Simulation summary

transition-state theory on rev-vdW-DF2//r²SCAN+rVV10 predicts that HfCl4 adsorbed on a full inhibitor layer of imidazole (bound by imidazole → C3H3N2* + ½ H2; 4.4 per nm²), less one molecule per cell, on Ru (0001), bare (1.57 nm² supercell, gas pressure 10 Pa) (remark: not checked against measurements; with estimated vibrations) has a base-10 logarithm of the equilibrium fractional coverage of the intact adsorbate at 250 °C, without reactions of 0.0.
HSE06-D3(BJ)//r²SCAN+rVV10 gives the reaction Si-H* + MoOCl4 → Si-(MoOCl4·H)* on hydrogen-passivated Si0.5Ge0.5(100)-(2×1) surface with a single H on every dimer atom (cell footprint 1.22 nm²) (remark: not checked against measurements; one random arrangement of the alloy) a ΔE, separated reactants → adsorbed products of -0.79 eV.
r²SCAN+rVV10 predicts that the reaction [C4H12NSi]* + Ru(tmm)(CO)3 → [C4H12NSi]Ru(tmm)(CO)2* + CO (Ru(tmm)(CO)3 = tricarbonyl(trimethylenemethane)ruthenium) at a full inhibitor layer of bis(dimethylamino)dimethylsilane (bound by SiMe2(NMe2)2 + H* → SiC4H12N* + C2H7N; 2.0 per nm²), less one molecule per cell, on native oxide of molybdenum, modeled as amorphous MoO3 with 4.1 OH per nm² (cell footprint 1.46 nm²) (remark: not checked against measurements; from a constrained structure, not a true saddle; its electronic state is in doubt; one patch of a glass that a learned potential made) has a transition-state energy relative to the separated reactants of 0.80 eV and an Ea from the adsorbed state of 1.67 eV.
transition-state theory on r²SCAN+rVV10 gives the reaction Hf(NMe2)4 → Hf(NMe2)3* + NMe2* (Hf(NMe2)4 = tetrakis(dimethylamido)hafnium) at a full inhibitor layer of (tert-butyl)(dimethylamino)dimethylsilane (bound by SiMe2(tBu)(NMe2) → SiC8H20N* + ½ H2; 2.0 per nm²) on W (110), bare (1.48 nm² supercell, gas pressure 10 Pa) (remark: not checked against measurements; a higher saddle may lie on the way; the inhibitors move aside, over an unknown barrier; the product can fall back, so it assumes a further step that takes 1 s; with estimated vibrations) a log10 of net reaction events per site per second at 150 °C, disregarding competing reactions of -36.6, a log10 of net reaction events per site per second at 250 °C, disregarding competing reactions of -33.1 and a log10 of net reaction events per site per second at 350 °C, disregarding competing reactions of -31.0.